CoRuMoTa [Pmmm, No. 47] was studied in PBEsol, where its density equals 12.94 g/cm³, its mean distance to the nearest neighbour equals 2.661 Å, its lattice constant a equals 3.675 Å, its lattice constant b equals 3.849 Å, its lattice constant c equals 3.964 Å and its mean distance from the Ta site to its 12 nearest neighbours equals 2.709 Å.